DFT results

Formula & Space group & System & Theory & Remark & Formation energy [eV] \\
\hline
zinc-blende GaSb & F-43m & neutral Li interstitial, 32-atom cell, Sb-rich & vdW-DF-cx & doubtful: it includes the strain energy of another functional's geometry & 0.13 \\